First-principles data

formula, case, theory, remark, result
reaction SiH2I2* → SiH2I* + I* on Si-terminated tetragonal WSi2(112) precovered with 4.8 CH3 per nm², 1.24 nm² of surface per periodic cell, rev-vdW-DF2, "this method missed its lab check on clean surfaces' barriers; the barrier may be too high, as the path starts above the reactants' lowest state; the surface itself rearranges; the layer rearranges into a higher form than its reference, and a lower one may exist; it binds differently on the clean surface", "change in transition-state energy from the clean surface, with both energies relative to the gas 1.39 eV"
amorphous InGaZnO4 of low density (5.24 g/cm³), "O atom (neighbours Ga at 1.75 Å (which has 3 O), Ga at 1.90 Å (4 O), Zn at 1.96 Å (4 O); 2.95 Å from the defect) at an O vacancy (charge +2; the missing O was bonded to 2 In and 1 Ga; nearest metals In at 2.4 Å, Ga at 2.5 Å, In at 2.6 Å, Ga at 3.2 Å and In at 3.4 Å), 1 eV broadening, energy scale calibrated to ZnO's measured peak", r²SCAN with a full core hole, not checked against measurements; a learned potential made the glass, O K-edge absorption cross section at the 1st of 4 peaks 0.51 Mb; O K-edge absorption cross section at the 2nd of 4 peaks 0.78 Mb; O K-edge XANES peak cross-section (peak 3 of 4) 0.71 Mb; photoabsorption cross-section σ at O K-edge peak 4 of 4 1.04 Mb